[r2SCAN] GdTl (space group P4/mmm), (101) surface, ending in GdTl over GdTl: azimuthally averaged tensile surface stress = 1.0 N/m